DFT results

CaTcF6 (R-3); PET-MAD-S 1.6 (machine-learned potential); elastic Debye temperature: 350.6 K
intermetallic Ta3W3Cr2 (Immm, No. 71); GGA-PBEsol; elastic Debye temperature: 348.6 K
HIOSr (C2/m, No. 12), at the lattice parameters of SrHOBr; GGA-PBEsol; elastic Debye temperature: 166.3 K
CSe4Y5 (I4/m, No. 87); r²SCAN; elastic Debye temperature: 347.5 K
intermetallic NbCu2 (I4/mmm, No. 139); GGA-PBEsol; elastic Debye temperature: 365.9 K
intermetallic Li2NiIn (F-43m, No. 216), at the lattice parameters of Li2PtIn; GGA-PBEsol; elastic Debye temperature: 299.9 K
LaPdGaSi (lanthanum palladium gallium silicide) (Cmcm, No. 63); r²SCAN; elastic Debye temperature: 328.2 K
La2YBiTe2 (lanthanum yttrium bismuth telluride) (Imm2, No. 44); GGA-PBEsol; elastic Debye temperature: 207.9 K
intermetallic V3W2 (C2/m, No. 12); GGA-PBEsol; elastic Debye temperature: 331.8 K
intermetallic Lu3ZrRu4 (C2/m, No. 12); GGA-PBEsol; elastic Debye temperature: 305.1 K
intermetallic Ti2Nb7 (C2/m, No. 12), under 2 GPa pressure; r²SCAN; elastic Debye temperature: 265.5 K
CsLiHgTe2 (cesium lithium mercury telluride) (I-4m2, No. 119); GGA-PBEsol; elastic Debye temperature: 145.4 K
wolframite-type ScNbO4 (P2/c); GGA-PBEsol; elastic Debye temperature: 543.1 K
YBO2Se (Cmc21); SG4; elastic Debye temperature: 281.2 K
TiPt2Al5 (P2/m); GGA-PBEsol; elastic Debye temperature: 349.8 K
inverse Heusler CoFe2Si; r²SCAN; elastic Debye temperature: 574.2 K